Al at the Σ19 (331)[1-10] symmetric tilt grain boundary in fcc Cu, substituting for Cu 3.3 Å from the boundary plane, one solute atom per 1.11 nm²
functional: r²SCAN
remark: this method missed its lab check
E_seg vs. substitutional solute in bulk Cu (E_seg < 0: segregation favored): 0.01 eV

Si [Fd-3m], slip by 1/2[1-10] on (111), in the shuffle set, with 2×10²⁰ free electrons per cm³
functional: HSE06 on r2SCAN geometries
remark: not checked against measurements; the cell has little or no gap
unstable stacking fault energy γ_usf with in-plane relaxation also allowed: 1771 mJ/m²